Formula & System & Functional & Remark & Result \\
\hline
detachment of the C(CH$_{2}$CH$_{2}$)CHCHCHCHCH ring from Ru(cyclo[C(CH$_{2}$CH$_{2}$)CHCHCHCHCH])* on Ru(10-15), with both the ring and Ru remaining adsorbed & - & optB88-vdW//rev-vdW-DF2 & the same calculation in rev-vdW-DF2 missed its lab check; the barrier may be too low, as DFT didn't follow the whole path & reaction barrier measured from the adsorbed reactant 1.04 eV \\
reaction MoH2Cp2* → MoHCp2* + H* on Mo(110) precovered with 1.7 (Cp) per nm² & 1.75 nm² cell & optB88-vdW//rev-vdW-DF2 & the same calculation in rev-vdW-DF2 missed its lab check on clean surfaces' barriers & reaction barrier measured from the adsorbed reactant 0.35 eV; transition-state energy relative to the gas-phase reactant -3.65 eV \\
reaction C6H6* → CHCHCHCHCHCH* on Rh(111) & - & optB88-vdW//rev-vdW-DF2 & the same calculation in rev-vdW-DF2 missed its lab check & reaction barrier measured from the adsorbed reactant 1.52 eV; transition-state energy relative to the gas-phase reactant -0.69 eV \\